Calculated properties

With HSE06 ΔSCF on r2SCAN+rVV10 geometries, we obtain for a surface Hf atom (bonded to 6 O, and to O of the adsorbate; 1.1 Å below the adsorbate-free surface's top heavy atom) beside intact adsorbed H2O on hydroxylated m-HfO<sub>2</sub>(001) at a bridging OH coverage of 7.6 nm⁻² (adsorption density 0.95 nm⁻²) (remark: its lab check passed, but had no case like this; its calibration, in a metal, may not carry over; less sure for a transition metal in a compound) an E<sub>B</sub>(Hf 4f7/2) (adsorbate-free surface E<sub>vac</sub> = 0, calibrated to one experimental line) of 21.50 eV.